According to WC, Mg₂PbGeAs₄ (space group I4̄) has an E_f of -0.2 eV per atom.
At the rVV10 level, AsSe₂S₃F (space group P1) (remark: doubtful) shows an electron band mass of 0.81 m_e.
According to AM05, Cu₂CrGaO₄ (space group C2/m) has a maximum local spin moment of 2.623 Bohr magnetons.
At the TASK level, CuC2N2O2 (space group P-1) (remark: not the ground state) shows a magnetic moment per atom of 0.1 μB/atom.
According to optB88-vdW, InGaAlBAsN₃ (space group P1) (remark: doubtful) has an orientationally averaged effective hole mass (harmonic average) of 0.643 m_e.
At the rev-vdW-DF2 level, cinnabar (HgS) (uniaxially strained by +0.75% along [0001]) shows a strain energy of 0.144 meV/atom and a uniaxial stress (+ tensile, − compressive) of 0.279 GPa.
At the evGW0@PBEsol level, NaAlHfPbO₆ (space group R3) shows a calculated bandgap energy of 3.4 eV.
At the HISS level, HfZrSi (space group P4/nmm) (in the HfTiSi lattice) shows a mean density of states in a window of roughly ±0.2 eV centred on E_F of 0.394 states/eV per atom.